Within DFT (PBE), a neutral carbon-on-nitrogen antisite (C$_{N}$) (next to 5 Hf and 1 Ti) in Hf$_{3}$TiC$_{2}$N$_{2}$ [P4mm] (32 atoms per supercell) is found to have an electronic density of states near the Fermi level (within about 0.4 eV) of 0.236 states/eV per atom.
yttrium(III) iodide [R$\bar{3}$] was studied in DFT (LDA), where its heat of formation equals -1.8 eV per atom. When it is measured, the formation enthalpy is -618.2 kJ/mol (298 K).